First-principles data

* K2MoCl4Br2 [C2/m]: hybrid DFT (HSE06) mean bond length at the K site for 12-fold coordination 3.649 Å